Simulation summary

Crystal	Space group	Theory	Result
BiKP2S6	P21, #4	r²SCAN shifted to the HSE06 gap + spin-orbit coupling	refractive index at 589 nm for light polarized at 25° to a 2.71; b-axis refractive index at 589 nm 2.75; index of refraction at 589 nm for light polarized 27° from the c-axis 2.84
CaPb<sub>3</sub>Br<sub>8</sub>	R-3m	r²SCAN+rVV10 shifted to the HSE06 gap	n<sub>o</sub>(589 nm) 2.21; refractive index at 589 nm for light polarized along c 2.11
C<sub>6</sub>H<sub>14</sub>N<sub>4</sub>O<sub>2</sub>	C2/c	r²SCAN+rVV10 shifted to the HSE06 gap	refractive index at 589 nm for light polarized almost perpendicular to the bc plane 1.56; b-axis refractive index at 589 nm 1.67; index of refraction at 589 nm for light polarized 5° from the c-axis 1.69
Cs<sub>4</sub>Ge(P<sub>2</sub>S<sub>6</sub>)<sub>2</sub>	C2/c	r²SCAN+rVV10 shifted to the HSE06 gap	b-axis refractive index at 589 nm 2.08; refractive index at 589 nm for light polarized at 4° to a 2.18; refractive index at 589 nm nearly normal to the ab plane 2.27
SiI2Br	C2/m	r²SCAN+rVV10 shifted to the HSE06 gap	index of refraction at 589 nm for light polarized 4° from the c-axis 1.93; refractive index at 589 nm for light polarized almost perpendicular to the bc plane 2.10; b-axis refractive index at 589 nm 2.18
Rb<sub>2</sub>BaP<sub>2</sub>O<sub>7</sub>	R32	r²SCAN shifted to the HSE06 gap	n<sub>o</sub>(589 nm) 1.56; refractive index at 589 nm for light polarized along c 1.54
Cs3K2AgBi2	R-3m	r²SCAN shifted to the HSE06 gap + spin-orbit coupling	n<sub>o</sub>(589 nm) 3.15; refractive index at 589 nm for light polarized along c 3.82
NaSn<sub>2</sub>SbCl<sub>8</sub>	P2/m	r²SCAN+rVV10 shifted to the HSE06 gap	b-axis refractive index at 589 nm 2.20; refractive index at 589 nm for light polarized almost perpendicular to the bc plane 2.30; index of refraction at 589 nm for light polarized 6° from the c-axis 2.30